Simulation summary

At the SCAN+rVV10 level, Mg2Cd3Se2S3 [Cm, monoclinic] (remark: doubtful: it includes the strain energy of another functional's geometry) shows a Mg2Cd3Se5–Mg2Cd3S5 mixing energy (Cm endmembers as reference) of 3.116 meV atom⁻¹.